MACE-MPA-0 (machine-learned potential) gives delta-H3AlO3 ((001) in-plane biaxial strain of +2%, no out-of-plane cell relaxation) an energy difference ΔE with respect to the unstrained lattice of 4.183 meV per atom and a direction-averaged in-plane stress σip (positive for tension) of 4.581 GPa.

PET-OMAD-S+D3(BJ) (machine-learned potential) predicts that AlGa2In3As6 (space group P-4m2, no. 115) (uniaxial ε_[100] = +3.6%, ε⊥ = 0) has an energy difference ΔE with respect to the unstrained lattice of 10.48 meV per atom and an axial stress under uniaxial loading (tensile positive) of 3.649 GPa.

MACE-MPA-0 (machine-learned potential) predicts that ordered W0.25Mo0.75N (space group P-6m2, no. 187) ((0001) in-plane biaxial strain of +3%, no out-of-plane cell relaxation) has an energy difference ΔE with respect to the unstrained lattice of 48.29 meV per atom and a direction-averaged in-plane stress σip (positive for tension) of 23.40 GPa.

GGA-PBEsol gives α-quartz SiO2 (space group P3221) (-1% biaxial strain in the (0001) plane) an energy difference ΔE with respect to the unstrained lattice of 0.995 meV per atom and a direction-averaged in-plane stress σip (positive for tension) of -0.833 GPa.

rigid-ion Morse (force field) gives ordered Ba0.8Ca0.2O (space group I4/mmm, no. 139) ((100) plane strained biaxially by -1.6%) an energy difference ΔE with respect to the unstrained lattice of 3.592 meV per atom and a direction-averaged in-plane stress σip (positive for tension) of -1.891 GPa.

CHGNet 0.3.0 (machine-learned potential) predicts that Zr3CN2 (space group Immm) (+2% uniaxial strain along [001], other dimensions held) has an energy difference ΔE with respect to the unstrained lattice of 4.711 meV per atom and an axial stress under uniaxial loading (tensile positive) of 5.756 GPa.

GGA-PBEsol gives ordered Ge1.5Si1.5N4 (space group Pm, no. 6) ((100) plane strained biaxially by -1.5%) an energy difference ΔE with respect to the unstrained lattice of 6.623 meV per atom and a direction-averaged in-plane stress σip (positive for tension) of -6.120 GPa.

r²SCAN gives cubic AlLaO3 ((111) plane strained biaxially by -1%) an energy difference ΔE with respect to the unstrained lattice of 3.417 meV per atom and a direction-averaged in-plane stress σip (positive for tension) of -5.130 GPa.

MACE-MPA-0 (machine-learned potential) gives GeSi2O6 (space group C2, no. 5) ([001] axis strained uniaxially by -1.2%) an energy difference ΔE with respect to the unstrained lattice of 0.562 meV per atom and an axial stress under uniaxial loading (tensile positive) of -1.097 GPa.

SevenNet-0 (machine-learned potential) predicts that cubic TiBaO3 (space group Pm-3m, no. 221) ((110) plane strained biaxially by -1.5%) has an energy difference ΔE with respect to the unstrained lattice of 6.284 meV per atom and a direction-averaged in-plane stress σip (positive for tension) of -5.236 GPa.

GGA-PBE predicts that In2Ca2O5 (space group Ima2, no. 46) ((001) plane strained biaxially by -0.5%) has an energy difference ΔE with respect to the unstrained lattice of 0.429 meV per atom and a direction-averaged in-plane stress σip (positive for tension) of -1.033 GPa.

WC gives a two-dimensional structure of GeBiSbTe4 (isotropic in-plane strain of +2%) an energy difference ΔE with respect to the unstrained lattice of 5.594 meV per atom and a mean normal membrane stress (tension positive) of 2.059 N/m.

SevenNet-0 (machine-learned potential) gives Ba2OTe (space group R-3m, no. 166) ((11-20) plane strained biaxially by +1.5%) an energy difference ΔE with respect to the unstrained lattice of -0.103 meV per atom and a direction-averaged in-plane stress σip (positive for tension) of -0.008 GPa.

GGA-PBEsol predicts that ordered YIn0.5Ga0.5O3 (space group P-6m2, no. 187) ((0001) in-plane biaxial strain of +3%, no out-of-plane cell relaxation) (remark: doubtful) has an energy difference ΔE with respect to the unstrained lattice of 24.09 meV per atom.

MACE-MPA-0 (machine-learned potential) predicts that ordered Li3Cd0.5Zn0.5 (space group R-3m, no. 166) ((0001) plane strained biaxially by -1.2%) has an energy difference ΔE with respect to the unstrained lattice of 0.797 meV per atom and a direction-averaged in-plane stress σip (positive for tension) of -0.612 GPa.

MACE-MPA-0 (machine-learned potential) gives ordered Sn0.5Ge0.5AlO3 (space group R3, no. 146) ((0001) plane strained biaxially by +2.4%) an energy difference ΔE with respect to the unstrained lattice of 14.52 meV per atom and a direction-averaged in-plane stress σip (positive for tension) of 8.793 GPa.

MACE-MPA-0 (machine-learned potential) predicts that SnCs2I6 (space group Fm-3m, no. 225) ((110) plane strained biaxially by +1%) has an energy difference ΔE with respect to the unstrained lattice of 0.440 meV per atom and a direction-averaged in-plane stress σip (positive for tension) of 0.148 GPa.

GGA-PBEsol predicts that hexagonal CdS ((10-10) plane strained biaxially by +1%) has an energy difference ΔE with respect to the unstrained lattice of 1.022 meV per atom and a direction-averaged in-plane stress σip (positive for tension) of 0.809 GPa.

GFN1-xTB (tight binding) predicts that ordered Ga0.75Al0.25P0.25As0.75 (space group Amm2, no. 38) (uniaxial ε_[010] = +1.6%, ε⊥ = 0) has an energy difference ΔE with respect to the unstrained lattice of 1.654 meV per atom and an axial stress under uniaxial loading (tensile positive) of 1.474 GPa.

GGA-PBEsol predicts that MgGa2GeN4 (space group I-4) (+1.5% biaxial strain in the (001) plane) has an energy difference ΔE with respect to the unstrained lattice of 3.581 meV per atom and a direction-averaged in-plane stress σip (positive for tension) of 3.252 GPa.

SevenNet-0 (machine-learned potential) predicts that AlInZn3O6 (space group R3m, no. 160) ([11-20] axis strained uniaxially by +0.75%) has an energy difference ΔE with respect to the unstrained lattice of 0.266 meV per atom and an axial stress under uniaxial loading (tensile positive) of 0.951 GPa.

GGA-PBE predicts that ordered Sc0.25In0.25Al0.5N (space group Pm, no. 6) ([010] axis strained uniaxially by +3.6%) has an energy difference ΔE with respect to the unstrained lattice of 10.06 meV per atom and an axial stress under uniaxial loading (tensile positive) of 6.923 GPa.

PBE+D3(BJ) gives ordered In0.75Ga0.25Te0.5Se0.5 (space group P3m1, no. 156) (uniaxial ε_[1-100] = +1%, ε⊥ = 0) an energy difference ΔE with respect to the unstrained lattice of 0.399 meV per atom and an axial stress under uniaxial loading (tensile positive) of 0.614 GPa.

GFN1-xTB (tight binding) gives ordered Si0.5Ge0.5 (space group Pmma, no. 51) ((010) plane strained biaxially by -2%) an energy difference ΔE with respect to the unstrained lattice of 8.539 meV per atom and a direction-averaged in-plane stress σip (positive for tension) of -2.885 GPa.